Computed values

Calculations on monoclinic InGaAl4Se6 [No. 8] with SevenNet-0+D3(BJ) (machine-learned potential) yield a B$_0$ of 21 GPa.
With GGA-PBEsol, we obtain for Ru$_3$Co$_2$Ni$_2$ [R$\bar{3}$m] a B$_0$ of 264 GPa.